When the recoil ejection of SiBr from the surface of H-terminated Si(111) (initially one H per surface Si) with 0.9 H atoms per nm² replaced by Br (recoil: 18.78 eV to whole SiBr, direction: outward normal, Si-Si bonds to surface: 3, depth of group's Si below highest atom: 2.26 Å, cell: 1.15 nm², temperature: 0 K, one trajectory) is calculated with r2SCAN molecular dynamics, the kinetic energy of the SiBr along the normal (at 9.09 fs) is 17.87 eV, the kinetic energy of the SiBr along the normal (at 18.56 fs) is 15.67 eV, the kinetic energy of the SiBr along the normal (at 28.31 fs) is 13.38 eV, the kinetic energy of the SiBr along the normal (at 38.43 fs) is 11.96 eV, the kinetic energy of the SiBr along the normal (at 50.73 fs) is 10.79 eV and the kinetic energy of the SiBr along the normal (at 61.79 fs) is 9.81 eV.